DFT results

Compound  System  Method  Remark  Result
Cmcm CrB(021) on P63/mmc Ti3Al(0001)  -  r2SCAN+rVV10  -  work of separation 7.28 J m-2; shortest interatomic distance across the interface 2.21 angstrom; Φ(CrB) − Φ(Ti3Al) 1.01 eV
interfacial aluminum impurity on silicon lattice sites, NiSi(001) on Si(001)  1.12×10¹⁴ per cm²  r2SCAN  the contact is strongly strained; an idealized interface; this method failed its lab check  dopant segregation energy (interface minus Si bulk) -1.44 eV; energy of segregation to the interface from within NiSi -0.11 eV; relative solute energy in bulk NiSi (solute in bulk Si taken as zero) -1.33 eV
film of HoHg(110) on InSe(0001) (P-6m2)  -  r2SCAN+rVV10  -  shortest interatomic distance across the interface 2.70 angstrom; interface dipole potential -1.59 eV
amorphous Tm2O3 on monolayer MoSe2  -  r2SCAN with hybrid band edges  a learned potential made the glass; this method failed its lab check; 4f levels left out  conduction band discontinuity (Tm2O3 relative to MoSe2) 2.892 eV; valence band discontinuity (barrier for holes) 0.966 eV